Task: estimate the r2SCAN result for the (113) surface of Mn3Fe9Si4 (space group Amm2).
Answer: surface energy σ 1.92 J/m²

Task: estimate the r2SCAN result for monoclinic Al6GeOs4Zn(110) surface (space group P2, No. 3) (remark: may be polar).
Answer: surface energy σ 2.09 J/m²

Q: What does r2SCAN give for cubic Au6CuPt(111) surface (space group Fm-3m, No. 225)?
A: The surface energy σ is 1.02 J/m².

Task: estimate the r2SCAN result for orthorhombic Ca3O8V2(001) surface (space group Fddd, No. 70) (remark: perhaps lowered by a distortion).
Answer: surface energy σ 0.84 J/m²

Q: What does r2SCAN+rVV10 give for rock-salt PbS(311) surface?
A: The surface energy σ is 0.48 J/m².

Task: estimate the r2SCAN result for orthorhombic CaCu2NiSr2(010) surface (space group Cmcm, No. 63) (spin-restricted).
Answer: surface energy σ 0.37 J/m²

Task: estimate the r2SCAN result for the (2-1-14) surface of LiZr2N3 (space group P3112).
Answer: surface energy σ 1.20 J/m²

Q: What does r2SCAN+U+rVV10 give for the (10-1) surface of CuVMoO6 (space group C2/m)?
A: The surface energy σ is 0.65 J/m².

Task: estimate the r2SCAN+rVV10 result for rhombohedral Ac3BiS3(01-12) surface (space group R3c, No. 161).
Answer: surface energy σ 0.82 J/m²

Task: estimate the r2SCAN result for triclinic Ge2Ru4SiSn(021) surface (space group P1, No. 1).
Answer: surface energy σ 1.71 J/m²

Task: estimate the PBEsol result for cubic Ge3Ti4(310) surface (space group I-43d, No. 220).
Answer: surface energy σ 1.93 J/m²

Task: estimate the r2SCAN result for tetragonal Ca2Mg8NaRh4(211) surface (space group I4/mmm, No. 139).
Answer: surface energy σ 0.92 J/m²